{"formula": "t-Hf0.5Zr0.5O2 (101) slab in vacuum (P42/nmc, 6 cation layers)", "case": "indexed on a 3.6 × 3.6 × 5.2 Å cell, Hf and Zr in alternate planes, bare, doped with 1 Ta for Hf and 1 N for O per 45 Å² cell, dopants in the middle layers", "xc": "r2SCAN+rVV10", "remark": "not checked against measurements; the doped film is only metastable", "shortest distance from Ta to N [Å]": 1.91, "mean change in the bond vectors far from the dopants [Å]": 0.10}